* orthorhombic ordered CdSe₀.₆Te₀.₄ (Imm2): HSE06 formation energy -0.69 eV per atom